DFT results

a-InGaZnO₄ (cooling rate 3 K/ps), O atom (bonded to 1 In, 2 Ga and 1 Zn; 3.49 Å from the defect) at interstitial H (charge -1; as a hydroxyl; nearest metals Zn at 2.2 Å, In at 2.6 Å, Ga at 2.6 Å, In at 2.7 Å and In at 2.8 Å); r2SCAN (remark: such values missed their lab check; a learned potential made the glass; metals trap two of the electrons, and in HSE06 such forms are almost never as stable as charge +1; includes a lasting rearrangement of the glass; the sign means little, as η is near 1); ¹⁷O NMR quadrupolar coupling parameter C_Q 3.22 MHz; electric field gradient asymmetry parameter 0.98